{"compound": "magnesium zinc oxide (MgZn2O3)", "space_group": "Cm", "method": "PBE", "mean separation ⟨d⟩ between magnesium and its 4 closest neighbors [Å]": 1.988}